[B3LYP-D4/C-PCM with no outer waters] aqueous [Zr(HPO4)(OH)3(H2O)2]⁻, distorted octahedral, singlet, ligand bound by 1 phosphoryl O, protonated at phosphoryl O; ligand, in any protonation state: phosphate: bond length from Zr to the ligand's phosphoryl O = 2.110 Å, minimum zirconium–oxygen bond length to an OH ligand = 2.007 Å, greatest zirconium–oxygen distance to coordinated OH⁻ = 2.019 Å, shortest Zr–O(water) distance = 2.338 Å, maximum Zr–O(water) bond length = 2.362 Å